DFT results

| Crystal | Symmetry | Theory | Result |
|---|---|---|---|
| Bi2 Ca2 O1 Sr2 | I4/mmm | DFT (r2SCAN) | ρ_calc 5.69 g/cm^3; energy relative to competing phases -54 meV/atom; atomization energy per atom 3.94 eV/atom |
| Cr1 Mn3 S4 | C2/c | DFT (r2SCAN) | ρ_calc 4.26 g/cm^3; energy relative to competing phases 58 meV/atom; atomization energy per atom 4.14 eV/atom; DOS at the Fermi level 0.04 per eV per atom |